According to DFT-r2SCAN, Ir$_9$ScTa$_2$ in P4/mmm, no. 123 has a nearest neighbours (Ta–Ir) of 2.70 Å, a nearest neighbours (Ir–Ir) of 2.74 Å and a nearest neighbours (Sc–Ir) of 2.76 Å.
According to DFT-r2SCAN, As$_2$Mg$_3$O$_8$ in Cmce, no. 64 has a nearest neighbours (As–O) of 1.68 Å and a nearest neighbours (Mg–O) of 2.00 Å.
According to DFT-r2SCAN, PbSr$_3$Tl$_2$ in Cmmm, no. 65 has a nearest neighbours (Sr–Tl) of 3.46 Å and a nearest neighbours (Sr–Pb) of 3.51 Å.
According to DFT-r2SCAN, CdNa$_2$O$_8$S$_2$ in C2/c, no. 15 has a nearest neighbours (S–O) of 1.47 Å, a nearest neighbours (Cd–O) of 2.25 Å and a nearest neighbours (Na–O) of 2.33 Å.